Calculated properties

Sn4S7O (P1); PBE; ΔE_mix vs. Pbcn SnO2 and Pbcn SnS2 61.10 meV atom⁻¹